a shorted capacitor of wurtzite AlN (0001) between Ti-ended TiN(111) electrodes, 8 cation planes thick, rock-salt TiN strained to fit the film, abrupt single-domain model, with 1/3 N removed for each outermost cation at its top interface, polarized toward the top interface / PBEsol with a finer k-mesh on r2SCAN+rVV10 geometries (remark: not checked against measurements; includes any change in the interface's reconstruction) / energy change from the stoichiometric interface (relative to N2 at 0 K, uncorrected): 3.68 eV per N removed